Computed values

Calculations on a neutral N interstitial in MnIr2Co (space group P4/mmm) (32-atom cell) with HSE03 yield a net spin moment of the cell of 43.64 μB and a largest spin moment on one atom of 3.828 μB.

With r²SCAN, we obtain for substitutional Hg on the Na site in Ag3HfNaS4 (space group P-43m) (1 out of 4) a net spin moment of the cell of 1 μB and a largest spin moment on one atom of 0.366 μB.

With PBEsol, we obtain for Fe substituting for Ge in inverse Heusler Mn2CoGe (space group F-43m) (1 in 8) (remark: doubtful) a net spin moment of the cell of 27.99 μB and a largest spin moment on one atom of 2.895 μB.

Calculations on substitutional Cu on the Rh site in HfNi2Rh (space group P4/mmm) (1 out of 8) with PBEsol (remark: doubtful: two programs disagree under PBEsol) yield a net spin moment of the cell of 0.000 μB.

Calculations on substitutional Pb on the Al site (site 3 of 3) in Al3As3Ga4P4 (space group R3m) (1 out of 9) with PBEsol+D3(BJ) (remark: doubtful: the k-mesh, or the interpolation on it, may be too coarse) yield a net spin moment of the cell of 0.241 μB and a largest spin moment on one atom of 0.026 μB.

Calculations on a neutral vacancy on the In sublattice (site 1 of 2) in Ga3In2P4Sb (space group P1) (supercell of 30 atoms) with r2SCAN+rVV10 (remark: doubtful) yield a net spin moment of the cell of 1 μB.

With PBEsol, we obtain for Rh substituting for Hf in HfSiO4 (space group I41/amd) (1 in 8) a net spin moment of the cell of 1 μB and a largest spin moment on one atom of 0.500 μB.

With rMS-RPBEl, we obtain for Al substituting for Cu in chalcopyrite CuBSe2 (space group I-42d) (1 in 10) a net spin moment of the cell of 1.926 μB and a largest spin moment on one atom of 0.198 μB.

Calculations on a neutral vacancy on the Mo sublattice in MgMoO6Sc2 (space group R3) (supercell of 40 atoms) with PBEsol yield a net spin moment of the cell of 2 μB and a largest spin moment on one atom of 0.338 μB.

With PBEsol, we obtain for Si substituting for P in SrGeP2O8 (space group C2/c) (1 in 8) a net spin moment of the cell of 0.955 μB and a largest spin moment on one atom of 0.224 μB.

With r2SCAN+rVV10, we obtain for Pd substituting for Bi (site 2 of 2) in SrBi2O4 (space group C2/m) (25% Pd) a net spin moment of the cell of 1 μB and a largest spin moment on one atom of 0.376 μB.

With r2SCAN+D3(BJ)-ATM, we obtain for a neutral Cl self-interstitial in ClCsF2 (space group C2/m) (supercell of 32 atoms) a net spin moment of the cell of 1 μB and a largest spin moment on one atom of 0.540 μB.

With HISS, we obtain for a neutral vacancy on the Mn sublattice (4-fold site) in cubic quadruple perovskite CdMn7O12 (supercell of 40 atoms) a net spin moment of the cell of 47 μB and a largest spin moment on one atom of 3.648 μB.

With r²SCAN, we obtain for a neutral vacancy on the Se sublattice (next to 3 Cr) in Cr3GaSe8Ti (space group R3m) (supercell of 26 atoms) a net spin moment of the cell of 19.9 μB and a largest spin moment on one atom of 3.388 μB.

With AM05, we obtain for a neutral vacancy on the Sb sublattice in Ba3NaO6Sb (space group R-3c) (supercell of 44 atoms) a net spin moment of the cell of 5 μB and a largest spin moment on one atom of 0.575 μB.

Calculations on substitutional N on the O site in cubic CdO2 (space group Pa-3) (1 out of 16) with PBEsol yield a net spin moment of the cell of 1 μB and a largest spin moment on one atom of 0.171 μB.

Calculations on substitutional Ga on the Ge site (site 3 of 3) in Cu3Ge5K2O14 (space group P-1) (1 out of 5) with r²SCAN yield a net spin moment of the cell of 2 μB and a largest spin moment on one atom of 0.619 μB.

With r2SCAN+rVV10, we obtain for a neutral vacancy on the Ti sublattice in Cl3N3Ti (space group P-1) (supercell of 28 atoms) a net spin moment of the cell of 2 μB and a largest spin moment on one atom of 0.398 μB.

With PBEsol, we obtain for a neutral vacancy on the Nb sublattice in Ba2N3Nb (space group C2/c) (supercell of 24 atoms) a net spin moment of the cell of 5 μB and a largest spin moment on one atom of 1.232 μB.

Calculations on a neutral vacancy on the H sublattice (site 2 of 2) in ClGdH2O2 (space group P2_1/m) (supercell of 24 atoms) with MS0 (remark: doubtful) yield a net spin moment of the cell of 27 μB and a largest spin moment on one atom of 6.831 μB.

Calculations on a neutral vacancy on the In sublattice (site 2 of 7) in GaIn7S4Se4 (space group P1) (supercell of 32 atoms) with OFR2 (remark: doubtful) yield a net spin moment of the cell of 0.339 μB and a largest spin moment on one atom of 0.070 μB.

With r²SCAN, we obtain for substitutional S on the O site (next to 2 Fe) in Ba3Fe2O9Zr (space group P-3m1) (3.7% S-doped) a net spin moment of the cell of 24 μB.

Calculations on neutral Te on the Cl site in a sheet of ClSbTe (supercell of 36 atoms) with LDA (remark: doubtful: the moment doesn't fit the electron count, so bands are partly filled on this k-mesh) yield a net spin moment of the cell of 0.871 μB and a largest spin moment on one atom of 0.304 μB.

With PBEsol, we obtain for In substituting for Mo (site 1 of 2) in β′-MoO3 (space group P21/c) (1 in 8) (remark: doubtful) a net spin moment of the cell of 3 μB.